{"formula": "N on O's site in amorphous InGaZnO4", "case": "at an O site originally bonded to Ga at 2.02 Å, In at 2.11 Å, In at 2.16 Å, In at 2.29 Å", "xc": "HISS", "remark": "a learned potential made the glass; not checked against measurements, and a related check on crystals missed; one site in one model", "ΔE for filling V_O with ½N2 (q = 0 → -1, E_F = E_CBM, negative if favorable) [eV]": -0.42, "ΔE for filling V_O with ½N2 (q = +2 → -1, E_F = E_CBM, negative if favorable) [eV]": -0.20}